Simulation summary

## Mo<sub>2</sub>SSe<sub>2</sub>Te (P3m1), neutral Mo on the S site, 24-site supercell
DFT (r2SCAN) results
total spin magnetic moment of the cell: 2 μB
largest atomic spin magnetic moment: 1.943 μB

## TaMnRuAl (F-43m), Cu substituting for Mn, 25% Cu
BLYP results
total spin magnetic moment of the cell: 0.004 μB
largest atomic spin magnetic moment: 0.002 μB

## scandium yttrium indium oxide (Sc<sub>2</sub>YInO<sub>6</sub>) (R3), neutral native In interstitial, 40-site supercell
DFT-PBEsol results
total spin magnetic moment of the cell: 1 μB
largest atomic spin magnetic moment: 0.073 μB

## B<sub>12</sub>GeC<sub>2</sub> (Cm), Si substitutional on B (site 2 of 8), 1/24 substitution
DFT-PBEsol results
remark: doubtful
total spin magnetic moment of the cell: 0.263 μB
largest atomic spin magnetic moment: 0.020 μB